{"formula": "alpha-cristobalite SiO2", "sg": "P41212", "xc": "r²SCAN", "lowest optic-mode frequency ω_opt,min [cm-1]": 48, "negative-permittivity bandwidth in the 770–1250 cm⁻¹ range [cm-1]": 139}